{"compound": "FeTh5Se4", "space_group": "No. 12", "method": "r2SCAN", "{001} Wulff area fraction [%]": 22}
{"compound": "Hf3Al2", "space_group": "P4/mbm", "method": "r2SCAN", "{001} Wulff area fraction [%]": 1.9}
{"compound": "Ag2ZnSiSe4", "space_group": "No. 82", "method": "r2SCAN+rVV10", "{001} Wulff area fraction [%]": 0.0}
{"compound": "Ruddlesden–Popper Sr3Ti2O7", "space_group": "I4/mmm", "method": "r2SCAN", "{001} Wulff area fraction [%]": 40.4}
{"compound": "stannite copper cadmium tin selenide", "method": "r2SCAN+rVV10", "{001} Wulff area fraction [%]": 24.8}
{"compound": "Cd2SnGeAs4", "space_group": "No. 82", "method": "r2SCAN+rVV10", "{001} Wulff area fraction [%]": 0.2}
{"compound": "chalcopyrite zinc tin diarsenide", "space_group": "No. 122", "method": "r2SCAN+rVV10", "{001} Wulff area fraction [%]": 3.1}
{"compound": "K2SrNb2O7", "space_group": "No. 139", "method": "r2SCAN+rVV10", "{001} Wulff area fraction [%]": 58.6}
{"compound": "BaCa2Ti2O7", "space_group": "I4/mmm", "method": "r2SCAN+rVV10", "{001} Wulff area fraction [%]": 28.8}
{"compound": "CdZn4TeSe4", "space_group": "No. 119", "method": "r2SCAN+rVV10", "{001} Wulff area fraction [%]": 0.4}
{"compound": "CuHg2BTe4", "space_group": "I-4", "method": "r2SCAN+rVV10", "{001} Wulff area fraction [%]": 0.0}
{"compound": "CuHg2GaSe4", "space_group": "No. 121", "method": "r2SCAN+rVV10", "{001} Wulff area fraction [%]": 20.3}
{"compound": "chalcopyrite lithium indium ditelluride", "method": "r2SCAN+rVV10", "{001} Wulff area fraction [%]": 0.0}
{"compound": "In4As3Te", "space_group": "No. 121", "method": "r2SCAN+rVV10", "{001} Wulff area fraction [%]": 0.3}
{"compound": "Th3Ge2", "space_group": "No. 127", "method": "r2SCAN", "{001} Wulff area fraction [%]": 1.2}
{"compound": "K4HfS4", "space_group": "No. 137", "system": "face: (0 0 1)", "method": "r2SCAN+rVV10", "{001} Wulff area fraction [%]": 1.1}
{"compound": "Ba2CuO2Cl2", "space_group": "No. 139", "method": "r2SCAN+rVV10", "{001} Wulff area fraction [%]": 53}
{"compound": "HgZnGe2Sb4", "space_group": "I-4", "method": "r2SCAN+rVV10", "{001} Wulff area fraction [%]": 0.6}
{"compound": "ScV2O4", "space_group": "No. 141", "method": "r2SCAN", "remark": "with most of the surface rearranged", "{001} Wulff area fraction [%]": 0.0}
{"compound": "Ba2AgO2Cl2", "space_group": "No. 139", "method": "r2SCAN+rVV10", "{001} Wulff area fraction [%]": 51.7}
{"compound": "CaPd4Al8", "space_group": "No. 139", "method": "r2SCAN+rVV10", "{001} Wulff area fraction [%]": 0.2}
{"compound": "rutile tantalum(IV) oxide", "space_group": "No. 136", "method": "r2SCAN", "{001} Wulff area fraction [%]": 0.0}
{"compound": "TbAgAl3", "space_group": "No. 119", "method": "r2SCAN+rVV10", "{001} Wulff area fraction [%]": 0.5}